Computed values

[Ru(C9H6NO)(H2O)4]²⁺(aq), octahedral, doublet, ligand bound by 1 phenolic O and 1 ring N; ligand, in any protonation state: 8-hydroxyquinolinate by B3LYP-D4/C-PCM with no outer waters -> O-H bond distance (most positive H) 0.973 Å, zero-point energy 617.8 kJ/mol, number of atoms coordinated to Ru 6
Mg/Hf co-substituted wurtzite AlN with cation-site fractions of 4.17% Mg and 4.17% Hf, 0 GPa, one Al44Mg2Hf2N48 quasirandom supercell, spatially uniform +P to −P switching through P6_3/mmc by r2SCAN+rVV10 (remark: this method missed its lab check; real films switch at far lower fields) -> theoretical intrinsic coercivity from the steepest slope of the polarization-reversal path, forward 26.4 MV/cm, Ec (intrinsic, max. path slope, backward) 26.1 MV/cm
α-quartz SiO2 (P3221), carbon on the oxygen site complexed with carbon on the oxygen site, charge +1, spin 1/2, about C1 symmetry, nucleus: Si with 3 O at 1.60 to 1.61 Å and 1 C at 1.87 Å, 1.87 Å from the atom with the most spin by DD-PBE0 on HSE06 geometries (remark: this charge is never the stable one) -> site spin magnetisation (Voronoi-cell integration) 0.029 electrons
clean W(110) surface, reaction [C2H3O2]* + HfCl4 → Cl* + [C2H3O2]HfCl3* at a full inhibitor layer of acetic acid (bound by AcOH → C2H3O2* + ½ H2; 7.4 per nm²), less one molecule per cell,, A = 1.48 nm² per cell by r2SCAN+rVV10 (remark: not checked against measurements) -> apparent activation energy relative to the separated reactants 0.61 eV, transition-state energy relative to the adsorbed state 0.98 eV, energy of the adsorbed products relative to the separated reactants 0.35 eV